Calculated properties

indium zinc oxide (amorphous, 1 In per 1 Zn), In atom (bonded to 6 O; 3.50 Å from the defect) at an O vacancy (charge +2; the missing O was bonded to 3 In and 1 Zn; nearest metals In at 2.1 Å, Zn at 2.5 Å, In at 2.6 Å, In at 2.6 Å and In at 3.5 Å) | r2SCAN (remark: such values missed their lab check, which had only other elements; a learned potential made the glass; includes a lasting rearrangement of the glass) | ¹¹⁵In quadrupole coupling C_Q (eQV_zz/h): -210 MHz | asymmetry η_Q of the quadrupole coupling tensor: 0.21